First-principles data

| Compound | Symmetry | System | Method | Remark | Maximum host-atom displacement [Å] |
|---|---|---|---|---|---|
| B2Rh5Sc2V | P4/mbm, tetragonal | neutral vanadium-on-Rh antisite defect (14-fold site), 40 atoms/cell | r2SCAN | doubtful | 0.056 |
| In2O5Si | P-1, triclinic | neutral interstitial Si (Si(i)), 32 atoms/cell | HSE06 | - | 1.569 |
| Ga3GeLa3 | Imm2, orthorhombic | neutral vacant Ga site (VGa) (next to 2 Ga), 35 atoms/cell | r2SCAN | - | 0.084 |
| As2Cu4Sr | P4_2/mnm, tetragonal | neutral interstitial As (As(i)), 28 atoms/cell | r2SCAN | - | 0.929 |